First-principles data

Compound	Space group	Theory	Remark	Enthalpy of formation [eV per atom]	expt.
TaNbAsP	#44	PBEsol	-	-0.88	-
HfTi₂Ta₃N₆	#25	PBE	-	-1.29	-
NaH4AsO5	P21/m	SevenNet-0+D3(BJ) (machine-learned potential)	-	-1.34	-
NiAl₂	#164	LDA	-	-0.33	-
LiNbO₃ (LN)	#12	r2SCAN	-	-2.80	LiNbO3 (hexagonal, R3c): formation enthalpy -1365.2 kJ/mol (298 K)
TiNiSi₄	#166	PBE	-	-0.34	-
Sc4InGa3N8	P2/m	r2SCAN	-	-1.08	-
Ag₂As₂S₃TeSe₂	#8	PET-OMat-S (machine-learned potential)	-	0.02	-
VS₂ (vanadium(IV) sulfide)	#164	MACE-MPA-0 (machine-learned potential)	doubtful: it includes the strain energy of another functional's geometry	-0.81	-
W₃O₈	#65	r2SCAN	doubtful: it includes the strain energy of another functional's geometry	-2.19	W3O8 (phase not stated): formation enthalpy -2270 kJ/mol
PbGeCSi	#160	PBE	doubtful: it includes the strain energy of another functional's geometry	0.58	-
PdCu₅	#12	PET-MAD-S 1.6 (machine-learned potential)	-	-0.04	-
Ge₃N₄ (germanium(IV) nitride)	#220	r2SCAN+rVV10	doubtful: it includes the strain energy of another functional's geometry	-0.18	Ge3N4 (phase not stated): formation enthalpy -61.9 kJ/mol (298 K)
Na4RuIrO6	C2	PBEsol	doubtful: it includes the strain energy of another functional's geometry	-1.30	-
W₂Mo	#139	MACE-MPA-0 (machine-learned potential)	-	0.00	-
3R-MoSSe	-	revTPSS	doubtful: it includes the strain energy of another functional's geometry	-0.79	-
Sn₂SiGeO₈	#47	PBE	doubtful: it includes the strain energy of another functional's geometry	-1.54	-
bixbyite yttrium(III) oxide	-	LDA	doubtful: it includes the strain energy of another functional's geometry	-3.99	formation enthalpy -1905.3 kJ/mol (298 K)
HfTiGe₂Si₂	#5	PBEsol	-	-0.55	-
Zn₆Se₂STe₃	#157	PBE	-	-0.56	-
ordered Hf₀.₅Ti₀.₅Si₂	#12	PBE	doubtful: it includes the strain energy of another functional's geometry	-0.55	-
trirutile-type lithium hexafluorotitanate	-	PBE	-	-3.25	-
RuCuAl₂	#67	PBE	-	-0.49	-
In₅Ga₃P₄Sb₄	#6	MACE-MPA-0 (machine-learned potential)	-	-0.16	-